First-principles data

formula & system & functional & remark & result \\
\hline
bcc W(110)/bcc Mo(110) (4 ML)/bcc W(110) trilayer & stacking listed from the bottom, up to 0.4% strain, close-packed rows aligned & r²SCAN & an idealized interface & out-of-plane separation Δz between adjacent Mo and upper W layers 2.23 Å; min. Mo-W bond distance (Mo to top W) 2.74 Å \\
FCC Cu (111)/BCC W (110) (2 atomic layers)/FCC Cu (111) stack & stacking sequence from the bottom, 9:7:9 surface-cell match, coherency strain at most 1.7%, relative azimuthal rotation of close-packed rows between neighbours 7° then 7°, untwinned leads of identical orientation & r²SCAN & an idealized interface & out-of-plane separation Δz between adjacent W and upper Cu layers 2.25 Å; min. W-Cu bond distance (W to top Cu) 2.62 Å \\
bcc W(110) / 1 atomic plane of bcc Ta(110) / bcc W(110) junction & stacking listed from the bottom, up to 2.7% strain, close-packed rows aligned & r²SCAN & an idealized interface & out-of-plane separation Δz between adjacent Ta and upper W layers 2.29 Å; min. Ta-W bond distance (Ta to top W) 2.80 Å \\
C11b MoSi2(110) / 1 atomic plane of rock-salt TiN(001) / C11b MoSi2(110) junction & films in order from the bottom, supercell of 6/12/6 surface cells, strained ≤ 2.5% to match, close-packed rows of each film at 3° then 3° to those of the film below & r²SCAN & an idealized interface; a layer is distorted or partly rebuilt & layer spacing where the lower MoSi$_{2}$ slab meets TiN 2.48 Å; smallest silicon-nitrogen distance between the lower MoSi$_{2}$ and the TiN 1.83 Å; smallest silicon-titanium distance between the lower MoSi$_{2}$ and the TiN 2.50 Å; smallest molybdenum-nitrogen distance between the lower MoSi$_{2}$ and the TiN 2.25 Å; smallest molybdenum-titanium distance between the lower MoSi$_{2}$ and the TiN 2.83 Å \\
W2N (fcc metal with ordered N in half of its octahedral holes)(001) / fcc Ir(111) junction & written bottom/top, 5:15 surface unit cells matched, mismatch strain up to 2.1%, each crystal twisted by 4° from the previous one (close-packed rows) & r²SCAN & an idealized interface; a lower structure may exist & interlayer spacing (between the lower W2N and the upper Ir) 2.37 Å; shortest N–Ir bond length across the W$_{2}$N(bottom)/Ir(top) interface 2.74 Å; shortest W–Ir bond length across the W$_{2}$N(bottom)/Ir(top) interface 2.46 Å \\
hcp Ru(0001) / I4/mmm Pt2Si(112) junction & stacking listed from the bottom, 15:4 coincidence supercell, up to 1.9% strain, close-packed rows aligned & r²SCAN & an idealized interface & vertical spacing between the top Ru plane and the bottom Pt$_{2}$Si plane 2.26 Å; shortest cross-interface Ru-Si distance, bottom Ru to top Pt$_{2}$Si 2.49 Å; shortest cross-interface Ru-Pt distance, bottom Ru to top Pt$_{2}$Si 2.66 Å \\
Si-terminated fluorite CoSi2(111) / one sheet of h-BN / Si-terminated fluorite CoSi2(111) junction & listed from the bottom up, matched at 4:9:4 surface cells, close-packed rows parallel, the two leads twinned, taking the sheet's zigzag rows & r2SCAN+rVV10 & an idealized interface & interlayer spacing (between the h-BN and the upper CoSi2) 3.35 Å; shortest B-Si distance (between the h-BN and the upper CoSi2) 3.41 Å; shortest N-Si distance (between the h-BN and the upper CoSi2) 3.36 Å \\
the hcp Re(0001) / bcc W(110) junction & listed from the bottom up, matched at 15:14 surface cells, strained by up to 0.7%, each crystal's close-packed rows turned from the last one's by 11° & r²SCAN & an idealized interface & interfacial spacing for tungsten on top of rhenium 2.19 Å; shortest Re–W bond length at the Re(bottom)/W(top) interface 2.60 Å \\